{"compound": "aqueous cleavage of the Si-O bond of SiF3-OSi(CH3)3 (a cluster model of a silylated oxide or low-k film) by water (helped by H3PO4)", "system": "associative attack at 1 molar etchant, with 3 more water molecules included explicitly", "method": "r²SCAN-D4/SMD//B3LYP-D4", "remark": "this method missed its lab check", "Gibbs energy barrier at 25 °C (largest rise from the reactants or any minimum reached first) [kJ/mol]": 53.3, "log10 of the Eyring rate per bond in s⁻¹ (25 °C, 1 mol/L of etchant)": 3.5}
{"compound": "hydroxyl-covered monoclinic HfO₂(1̄11) with OH densities of 2.3 nm⁻² (terminal) and 2.3 nm⁻² (bridging)", "system": "C atom (bonded to 2 O and C) of intact adsorbed tBuCOOH, 0.76 nm⁻² coverage", "method": "r²SCAN ΔSCF on r²SCAN+rVV10 geometries", "remark": "not checked against measurements; at best metastable, as a reacted form is lower; less sure, as electrons probably drifted into a level that the hole pulls down", "core-level C 1s binding-energy shift (relative to C bonded to 2 O and C in gaseous tBuCOOH) [eV]": -0.70, "final-state (screening) part of the C 1s shift (relative to C bonded to 2 O and C in gaseous tBuCOOH) [eV]": -1.57}